Computed values

Formula	Symmetry	Theory	Result
Ag2PbPuBr8	P-1	r²SCAN+rVV10	magnetic polarization J 0.12 T
Ti3FeRh2	Cmmm	r2SCAN	magnetic polarization J 0.16 T; P(EF) 30 %
Sc2ZnIn2	Amm2	r2SCAN	magnetic polarization J 0.078 T; P(EF) 10 %
Rb2GaPuCl6	P21/c	r²SCAN+U	magnetic polarization J 0.18 T
Na4MnCr3Se8	R-3m	r2SCAN	magnetic polarization J 0.45 T; P(EF) 100 %
Fe2Zn11	I-43m	r2SCAN	magnetic polarization J 0.24 T; P(EF) -73 %
Ba3CeVS6	R-3c	r²SCAN+rVV10	magnetic polarization J 0.12 T
MgTi11O20	Pm	r²SCAN+U	magnetic polarization J 0.031 T